First-principles data

Compound	Symmetry	Theory	Result
Fe1 O8 S2	C2/m	r2SCAN+U+rVV10 shifted to the HSE06 gap	refractive index at 589 nm for light polarized along b 1.80; RI at 589 nm (37° from the c axis) 2.15; principal refractive index at 589 nm (30° from a) 3.54
As1 Cr1 O6 Sc1	P4$_2$nm	r2SCAN+U shifted to the HSE06 gap	RI at 589 nm (polarization ⊥ c) 2.99; n$_c$(589 nm) 2.64
CsKC2	Pnma	r2SCAN shifted to the HSE06 gap	n (E ∥ a, λ = 589 nm) 1.67; refractive index at 589 nm for light polarized along b 1.85; n$_c$(589 nm) 1.67
Cs$_2$B$_4$O$_5$(OH)$_4$·H$_2$O	P$\bar{1}$	r2SCAN shifted to the HSE06 gap	principal refractive index at 589 nm (49° from a) 1.53; RI at 589 nm (30° from the c axis) 1.54; principal refractive index at 589 nm (47° from a) 1.57
Cu2 Te4 Ti1 Tl2	C222	r2SCAN+rVV10 shifted to the HSE06 gap	n (E ∥ a, λ = 589 nm) 4.52; refractive index at 589 nm for light polarized along b 4.91; n$_c$(589 nm) 4.85
Br6 In2 Rb1 Ti1	P$\bar{1}$	r2SCAN+U+rVV10 shifted to the HSE06 gap	principal refractive index at 589 nm (35° from a) 2.06; RI at 589 nm (5° from the c axis) 2.10; n (λ = 589 nm, E at 21° to b) 2.14
Br3 Ga1 Tl2	Immm	r2SCAN+rVV10 shifted to the HSE06 gap	n (E ∥ a, λ = 589 nm) 2.47; refractive index at 589 nm for light polarized along b 2.46; n$_c$(589 nm) 2.48
C5H5Br2N	Pca21	r2SCAN+rVV10 shifted to the HSE06 gap	n (E ∥ a, λ = 589 nm) 1.81; refractive index at 589 nm for light polarized along b 1.78; n$_c$(589 nm) 2.12
H8 N3 O2 P1	P2$_1$/c	r2SCAN+rVV10 shifted to the HSE06 gap	RI at 589 nm (6° from the c axis) 1.55; refractive index at 589 nm for light polarized along b 1.56; n(589 nm) nearly ⊥ bc 1.58
Ge1 Na2 S5 Ti1	Cmc2$_1$	r2SCAN shifted to the HSE06 gap	n (E ∥ a, λ = 589 nm) 2.78; refractive index at 589 nm for light polarized along b 2.63; n$_c$(589 nm) 2.53
Ba1 F2 O7 Si2 Y2	P$\bar{1}$	r2SCAN shifted to the HSE06 gap	n (λ = 589 nm, E at 37° to b) 1.71; RI at 589 nm (32° from the c axis) 1.72; principal refractive index at 589 nm (22° from a) 1.73
BaYCuSe3	Cmcm	r2SCAN+rVV10 shifted to the HSE06 gap	n (E ∥ a, λ = 589 nm) 2.79; refractive index at 589 nm for light polarized along b 2.70; n$_c$(589 nm) 2.78
Ba1 O7 V2 Zn1	P2$_1$/c	r2SCAN shifted to the HSE06 gap	refractive index at 589 nm normal to the ab plane 1.98; refractive index at 589 nm for light polarized along b 2.07; n (E ∥ a, λ = 589 nm) 2.09
CdAt2	R-3m	r2SCAN+rVV10 shifted to the HSE06 gap	RI at 589 nm (polarization ⊥ c) 2.71; n$_c$(589 nm) 2.68
Ba2 Ge1 O10 Si3	P2$_1$	r2SCAN shifted to the HSE06 gap	n(589 nm) nearly ⊥ bc 1.63; RI at 589 nm (4° from the c axis) 1.64; refractive index at 589 nm for light polarized along b 1.66
Ca1 I3 Tl1	Cmcm	r2SCAN+rVV10 shifted to the HSE06 gap	n (E ∥ a, λ = 589 nm) 2.24; refractive index at 589 nm for light polarized along b 2.23; n$_c$(589 nm) 2.21